## AlB2 (space group #191), P on the B site, on 1 of 48 sublattice sites
r²SCAN+D4 results
remark: doubtful
substitution energy: 3.03 eV